First-principles data

formula  case  theory  remark  result
Cl-terminated Si(001)-(2×1)  reaction P(SiH3)3(g) + Cl* → P(SiH3)2* + SiH3Cl(g) (exchange with a surface group; the two bonds swap partners) at a surface Ge atom next to Si, cell cross-section 2.36 nm² parallel to the surface  transition-state theory on rev-vdW-DF2//r²SCAN+rVV10  not checked against measurements  log10 of the rate coefficient in s⁻¹ for crossing the barrier out of the adsorbed state at 800 °C 5.0
α-cristobalite SiO2(101) with 4.9 single silanols per nm²  reaction O-Hf(MeCp)2(OMe)* + H2O + H2O → O-Hf(MeCp)2(OH)* + MeOH + H2O (co-reactant's ligand exchange; following O-H* + Hf(MeCp)2Me(OMe) → O-Hf(MeCp)2(OMe)* + CH4; the grafted Hf is bonded to one O of the surface), 1.63 nm² cell  transition-state theory on HSE06-D3(BJ)//r²SCAN+rVV10  r2SCAN+rVV10 missed its lab check on barriers; a higher saddle may lie on the way; the products lie above the transition state  log10 of the rate coefficient in s⁻¹ for crossing the barrier out of the adsorbed state at 100 °C -0.2; log10 of the rate coefficient in s⁻¹ for crossing the barrier out of the adsorbed state at 200 °C 2.2; log10 of the rate coefficient in s⁻¹ for crossing the barrier out of the adsorbed state at 300 °C 3.7; log10 of the rate coefficient in s⁻¹ for crossing the barrier out of the adsorbed state at 400 °C 4.8